Simulation summary

compound; space group; system; functional; remark; result
Hg5Te4Se; R3m; -; r2SCAN+rVV10; -; "modulus of elasticity in shear 13 GPa; Young's modulus 35 GPa"
monoclinic Cl2Zn; -; -; r2SCAN+rVV10; -; "modulus of elasticity in shear 10 GPa; Young's modulus 25 GPa"
rhombohedral AlO3Pr; -; -; HSE06; 4f levels left out; calculated band gap 5.44 eV
hexagonal Ni3Pr7; P63mc, no. 186; -; r2SCAN; -; "modulus of elasticity in shear 10 GPa; Young's modulus 28 GPa"
1T-MoS2; P-3m1; (10-10) surface; r2SCAN+D4; perhaps lowered by a distortion; surface energy γ 0.23 J/m2
orthorhombic Al4As2CdS4; C222, no. 21; Be dopant on an Al site (Be_Al); the study of a defect (r2SCAN+rVV10, against HSE06's band edges, with one trapped carrier's self-interaction removed); -; E_f(defect) at E_F = (E_V + E_C)/2 for the most favorable chemical potentials 1.01 eV
tetragonal Ba3Cl2O5Sc2; I4/mmm, no. 139; -; r2SCAN; -; atomic volume 18.2 Å3/atom
tetragonal CdSi11Y16; P-4, no. 81; -; r2SCAN; the magnetic order is undecided; net magnetic moment μ 0.06 Bohr magnetons per atom
orthorhombic AlBrCl4K2; Pbcm, no. 57; -; r2SCAN+rVV10; -; "ρ 2.16 g/cm3; energy relative to competing phases 51 meV per atom; cohesion energy 3.55 eV per atom"
monoclinic CsH3SSe; Cm, no. 8; -; derived from HSE06, and from the study of self-trapping (r2SCAN, with the carrier's self-interaction removed), with any spin-orbit correction; -; calculated separation of the self-trapped hole level from the CBM (any SOC correction included in the gap) 1.53 eV
orthorhombic O6WY2; P212121, no. 19; -; HSE06; without LO-TO splitting; top zone-centre optical mode 864 cm^-1
Tl3SrHgTa3O14; R-3m; -; a fit to the RPA's screening (on r2SCAN's bands); -; range-separation parameter μ 1.36 Å⁻¹